Computed values

Within r²SCAN+rVV10, CsRbNaAs (P-3m1) is found to have a mean Bader basin volume (Cs) of 42.2 Å³, a mean Bader basin volume (Rb) of 31.9 Å³, a mean Bader basin volume (Na) of 13.7 Å³ and a mean Bader basin volume (As) of 59.7 Å³.
Mn7C3 (Pnma) was studied in r2SCAN meta-GGA, where its mean Bader basin volume (Mn) equals 10.2 Å³ and its mean Bader basin volume (C) equals 10.3 Å³.
Within r2SCAN meta-GGA, SrCa2PdPt6B2 (R-3m) is found to have a mean Bader basin volume (Sr) of 15.5 Å³, a mean Bader basin volume (Ca) of 13.6 Å³, a mean Bader basin volume (Pd) of 20.7 Å³, a mean Bader basin volume (Pt) of 20.9 Å³ and a mean Bader basin volume (B) of 6.5 Å³.
W6Mo3Cr (P2_1/m) was studied in r2SCAN meta-GGA, where its mean Bader basin volume (W) equals 16.4 Å³, its mean Bader basin volume (Mo) equals 14.8 Å³ and its mean Bader basin volume (Cr) equals 11.2 Å³.
tin disulfide (Ibam) was studied in r²SCAN+rVV10, where its mean Bader basin volume (Sn) equals 17.9 Å³ and its mean Bader basin volume (S) equals 34.3 Å³.
Within r2SCAN meta-GGA, Ni6As (P4/mmm) is found to have a mean Bader basin volume (Ni) of 11.1 Å³ and a mean Bader basin volume (As) of 15.5 Å³.
Within r2SCAN meta-GGA, LiNi2P2 (I4/mmm) is found to have a mean Bader basin volume (Li) of 3.6 Å³, a mean Bader basin volume (Ni) of 12.2 Å³ and a mean Bader basin volume (P) of 17.9 Å³.
Pd2Cu2Zn3 (C2/m) was studied in r2SCAN meta-GGA, where its mean Bader basin volume (Pd) equals 16.6 Å³, its mean Bader basin volume (Cu) equals 12.4 Å³ and its mean Bader basin volume (Zn) equals 11.6 Å³.
Within r²SCAN+rVV10, C8H4Cu2IN5 (C2/c) is found to have a mean Bader basin volume (Cu) of 13.4 Å³, a mean Bader basin volume (C) of 10.2 Å³, a mean Bader basin volume (N) of 12.3 Å³, a mean Bader basin volume (H) of 6.0 Å³ and a mean Bader basin volume (I) of 43.9 Å³.
Within r2SCAN meta-GGA, Ca3YZr2As6 (C2/m) is found to have a mean Bader basin volume (Ca) of 13.9 Å³, a mean Bader basin volume (Y) of 15.3 Å³, a mean Bader basin volume (Zr) of 14.7 Å³ and a mean Bader basin volume (As) of 33.6 Å³.
IrAsS (Pca21) was studied in r2SCAN meta-GGA, where its mean Bader basin volume (Ir) equals 17.1 Å³, its mean Bader basin volume (As) equals 15.5 Å³ and its mean Bader basin volume (S) equals 16.5 Å³.
Within r2SCAN meta-GGA, ScCoAl2 (Cmcm) is found to have a mean Bader basin volume (Sc) of 11.4 Å³, a mean Bader basin volume (Co) of 27.4 Å³ and a mean Bader basin volume (Al) of 12.0 Å³.